First-principles data

copper cobalt titanium sulfide (Cu2CoTi3S8) (R-3m), Br on the S site (next to 1 Cu and 3 Ti), site fraction 1/16; MACE-MPA-0 (machine-learned potential); substitution energy: 0.43 eV
CdHg8S4Se6Zn (C222); SCAN+rVV10; calculated E_gap: 0.00 eV
Sr-Pt-Ag-Sn compound Sr2Pt3AgSn4 (P-4m2), Pd on the Pt site (4-fold site), site fraction 1/12; SOGGA11 (remark: doubtful: it includes the strain energy of another functional's geometry); substitution energy: -0.02 eV
lanthanum vanadium oxide (LaVO4) (P2_1/c), H on the O site (site 1 of 4), site fraction 1/16; r2SCAN; substitution energy: 4.58 eV